{"compound": "Ba3InRhO6", "space_group": "R-3c", "method": "r2SCAN", "Ba-projected mean phonon frequency [cm⁻¹]": 110, "In-projected mean phonon frequency [cm⁻¹]": 165, "Rh-projected mean phonon frequency [cm⁻¹]": 246, "O-projected mean phonon frequency [cm⁻¹]": 371}
{"compound": "Ti2V4O9", "space_group": "P-3c1", "method": "r2SCAN+U", "Ti-projected mean phonon frequency [cm⁻¹]": 299, "V-projected mean phonon frequency [cm⁻¹]": 283, "O-projected mean phonon frequency [cm⁻¹]": 443}
{"compound": "alpha-silver(II) fluoride", "space_group": "Pbca", "method": "r2SCAN", "Ag-projected mean phonon frequency [cm⁻¹]": 147, "F-projected mean phonon frequency [cm⁻¹]": 252}
{"compound": "zirconium tritelluride (ZrTe3)", "space_group": "P21/m", "method": "r2SCAN+rVV10", "Zr-projected mean phonon frequency [cm⁻¹]": 161, "Te-projected mean phonon frequency [cm⁻¹]": 102}
{"compound": "Bi6RuO12", "space_group": "P-1", "method": "r2SCAN", "average phonon frequency [cm⁻¹]": 259, "Debye temperature from the first moment of the phonon density of states [K]": 496, "largest frequency gap in the phonon band structure [cm⁻¹]": 31, "ZPE [meV atom⁻¹]": 48.1, "c_v at 298 K [J g⁻¹ K⁻¹]": 0.261}
{"compound": "SrRu2P2", "space_group": "I4/mmm", "method": "r2SCAN", "Sr-projected mean phonon frequency [cm⁻¹]": 103, "Ru-projected mean phonon frequency [cm⁻¹]": 196, "P-projected mean phonon frequency [cm⁻¹]": 326}
{"compound": "CuInSeS", "space_group": "R3m", "method": "r2SCAN", "Cu-projected mean phonon frequency [cm⁻¹]": 117, "In-projected mean phonon frequency [cm⁻¹]": 114, "Se-projected mean phonon frequency [cm⁻¹]": 155, "S-projected mean phonon frequency [cm⁻¹]": 237}
{"compound": "MgSnP2", "space_group": "I-42d", "method": "r2SCAN", "Mg-projected mean phonon frequency [cm⁻¹]": 246, "Sn-projected mean phonon frequency [cm⁻¹]": 135, "P-projected mean phonon frequency [cm⁻¹]": 274}
{"compound": "strontium diselenite (SrSe2O5)", "space_group": "P-1", "method": "r2SCAN", "Sr-projected mean phonon frequency [cm⁻¹]": 132, "Se-projected mean phonon frequency [cm⁻¹]": 246, "O-projected mean phonon frequency [cm⁻¹]": 411}
{"compound": "EuFeTeO6", "space_group": "P-31c", "method": "r2SCAN+U", "average phonon frequency [cm⁻¹]": 361, "Debye temperature from the first moment of the phonon density of states [K]": 692, "largest frequency gap in the phonon band structure [cm⁻¹]": 28, "ZPE [meV atom⁻¹]": 67.0, "c_v at 298 K [J g⁻¹ K⁻¹]": 0.395}
{"compound": "arsenic dioxide (AsO2)", "space_group": "P-1", "method": "r2SCAN+rVV10", "As-projected mean phonon frequency [cm⁻¹]": 276, "O-projected mean phonon frequency [cm⁻¹]": 479}
{"compound": "Ba7Zr(BO3)6", "space_group": "R-3", "method": "r2SCAN", "Ba-projected mean phonon frequency [cm⁻¹]": 98, "Zr-projected mean phonon frequency [cm⁻¹]": 231, "B-projected mean phonon frequency [cm⁻¹]": 881, "O-projected mean phonon frequency [cm⁻¹]": 441}
{"compound": "AgZnCr4S8", "space_group": "F-43m", "method": "r2SCAN", "Ag-projected mean phonon frequency [cm⁻¹]": 104, "Zn-projected mean phonon frequency [cm⁻¹]": 142, "Cr-projected mean phonon frequency [cm⁻¹]": 214, "S-projected mean phonon frequency [cm⁻¹]": 265}
{"compound": "Sr2GeSe4", "space_group": "Ama2", "method": "r2SCAN+rVV10", "Sr-projected mean phonon frequency [cm⁻¹]": 102, "Ge-projected mean phonon frequency [cm⁻¹]": 205, "Se-projected mean phonon frequency [cm⁻¹]": 133}
{"compound": "ZnRuO4", "space_group": "P2/c", "method": "r2SCAN", "average phonon frequency [cm⁻¹]": 362, "Debye temperature from the first moment of the phonon density of states [K]": 694, "largest frequency gap in the phonon band structure [cm⁻¹]": 18, "ZPE [meV atom⁻¹]": 67.3, "c_v at 298 K [J g⁻¹ K⁻¹]": 0.494}
{"compound": "CaSnO3", "space_group": "Pnma", "method": "r2SCAN", "Ca-projected mean phonon frequency [cm⁻¹]": 216, "Sn-projected mean phonon frequency [cm⁻¹]": 218, "O-projected mean phonon frequency [cm⁻¹]": 418}
{"compound": "SrFe2(P2O7)2", "space_group": "P-1", "method": "r2SCAN+U", "Sr-projected mean phonon frequency [cm⁻¹]": 107, "Fe-projected mean phonon frequency [cm⁻¹]": 255, "P-projected mean phonon frequency [cm⁻¹]": 641, "O-projected mean phonon frequency [cm⁻¹]": 520}
{"compound": "FeP3O11", "space_group": "C2/c", "method": "r2SCAN+U", "Fe-projected mean phonon frequency [cm⁻¹]": 251, "P-projected mean phonon frequency [cm⁻¹]": 630, "O-projected mean phonon frequency [cm⁻¹]": 520}
{"compound": "clinopyroxene SrMnGe2O6", "method": "r2SCAN+U", "Sr-projected mean phonon frequency [cm⁻¹]": 138, "Mn-projected mean phonon frequency [cm⁻¹]": 196, "Ge-projected mean phonon frequency [cm⁻¹]": 294, "O-projected mean phonon frequency [cm⁻¹]": 447}
{"compound": "Cs3Cr2Br9", "space_group": "P63/mmc", "method": "r2SCAN+U+rVV10", "Cs-projected mean phonon frequency [cm⁻¹]": 55, "Cr-projected mean phonon frequency [cm⁻¹]": 230, "Br-projected mean phonon frequency [cm⁻¹]": 106}
{"compound": "KGa(SeO3)2", "space_group": "Pnma", "method": "r2SCAN", "K-projected mean phonon frequency [cm⁻¹]": 116, "Ga-projected mean phonon frequency [cm⁻¹]": 219, "Se-projected mean phonon frequency [cm⁻¹]": 263, "O-projected mean phonon frequency [cm⁻¹]": 440}
{"compound": "C2H8Cl2MnN4O2", "space_group": "Iba2", "method": "r2SCAN+rVV10", "Mn-projected mean phonon frequency [cm⁻¹]": 160, "C-projected mean phonon frequency [cm⁻¹]": 1008, "O-projected mean phonon frequency [cm⁻¹]": 506, "N-projected mean phonon frequency [cm⁻¹]": 642, "H-projected mean phonon frequency [cm⁻¹]": 1697, "Cl-projected mean phonon frequency [cm⁻¹]": 152}
{"compound": "X1-lanthanum oxyorthosilicate", "method": "r2SCAN", "La-projected mean phonon frequency [cm⁻¹]": 138, "Si-projected mean phonon frequency [cm⁻¹]": 586, "O-projected mean phonon frequency [cm⁻¹]": 428}
{"compound": "orthorhombic rhenium dioxide", "method": "r2SCAN", "Re-projected mean phonon frequency [cm⁻¹]": 216, "O-projected mean phonon frequency [cm⁻¹]": 532}